DFT results

[optB88-vdW//rev-vdW-DF2] surface-bound C2H6 on silicon-terminated C54-TiSi2(111) (remark: the same calculation in rev-vdW-DF2 missed its lab check): adsorption energy ΔE_ads (exothermic negative) = -0.27 eV, energy of formation from CH4(g) and H2(g) = 0.44 eV
[r²SCAN on r²SCAN+rVV10 geometries] gaseous bis(acetylacetonato)zinc (Zn(acac)2), C atom (bonded to O and 2 C; one of 4 alike), one molecule in free space: ground-state q_Bader(C) = 0.83 e, Bader charge on C in the core-hole state, including the charge of the hole = -0.36 e
[PBEsol on HSE06 geometries] diamond cubic Si, scandium at an interstitial site (Sc_i), charge 0, spin 3/2, about Td symmetry, nucleus: Si with 4 Si at 2.35 Å, 9.73 Å from the atom with the most spin, mean of 12 alike (remark: the ground state is unsure; sensitive to the k-mesh; the isotropic part lacks core polarization): ²⁹Si isotropic hyperfine coupling constant = -3.94 MHz, ²⁹Si anisotropic hyperfine parameter b (with A∥ = a + 2b) = -0.03 MHz
[RPBE] tin at the coincidence-lattice interface of rhodium (111) with the oxygen-terminated (0001) face of α-quartz SiO2, areal solute density 1/0.81 nm⁻², commensurate 13:4 surface cells, θ = 13.9°, ε(SiO2) = -1.5%, -1.5% (remark: the same calculation in r2SCAN missed its lab check; an idealized interface, with no sites tried inside the SiO2; the fracture surfaces are metastable; the bare oxygen-rich face may have a lower form): effect of solute on work of separation, per solute atom, Rice-Wang (positive = cohesion-enhancing, negative = embrittling), Rh-side fracture surface carrying the solute = -1.10 eV
[r²SCAN+rVV10//rev-vdW-DF2] AlH(CH3)I* → AlH(CH3)* + I* on the Al-terminated Al3Ti(110) surface (remark: the same calculation in rev-vdW-DF2 missed its lab check): activation energy (E_a) relative to the adsorbed reactant state = 0.08 eV, apparent activation energy relative to the gas-phase reactant = -2.03 eV
[r²SCAN+rVV10] CHF3 adsorbed on 4H-SiC(0001), with one H on each top Si atom, coverage 1.02 per nm², intact (remark: not checked against measurements): adsorbate binding energy E_b (more negative = stronger binding) = -0.14 eV
[PBEsol] monoclinic (P21/c) ZrO2 with La on 6.25% of the cation sites and compensating vacancies on 1.56% of the O sites, clamped to the polar phase's (001) plane at -1% biaxial strain, in its own lowest orientation, one quasi-random Zr30La2O63 cell (remark: not checked against measurements): average clamped static dielectric constant = 20.8, static ε_zz at fixed strain, z along the film normal, the long axis along z and the twofold axis normal to z = 17.7, direction-averaged optical permittivity = 5.31, minimum principal value of the static relative permittivity tensor at fixed strain = 17.5, intermediate principal static dielectric constant (strain-clamped) = 22.1, largest principal low-frequency dielectric constant, clamped (fixed strain) = 23.0
[ωB97M-V/SMD//B3LYP-D4 with 12 explicit outer waters plus a DLPNO-CCSD(T) correction found without them] the aqueous equilibrium [IrCl2(H2O)4]⁺ + Cl⁻ ⇌ [IrCl3(H2O)3] + H2O (remark: the same calculation in ωB97M-V/SMD missed its lab check; the method's mean absolute error on like measurements is 2.3 log units): decadic logarithm of the complexation constant at 25 °C = 4.7